Computed values

SbNbP2Cl2 (P-6m2, no. 187) by DFT-PBE (remark: doubtful: it includes the strain energy of another functional's geometry) → heat of formation -0.31 eV/atom